First-principles data

According to r²SCAN, La2Pd6In in P-3m1, no. 164 has a shear modulus (Hill average) of 31.35 GPa, a Young's modulus (Hill average) of 85.45 GPa, an elastic constant C11 of 171.8 GPa, an elastic constant C12 of 78.88 GPa, an elastic constant C13 of 79.12 GPa and an elastic constant C33 of 127.6 GPa.
At the rVV10 level, UNBr in P4/nmm, no. 129 shows a shear modulus (Hill average) of 27.07 GPa, a Young's modulus (Hill average) of 67.70 GPa, an elastic constant C11 of 150.9 GPa, an elastic constant C12 of 49.58 GPa, an elastic constant C13 of 24.30 GPa and an elastic constant C33 of 32.20 GPa.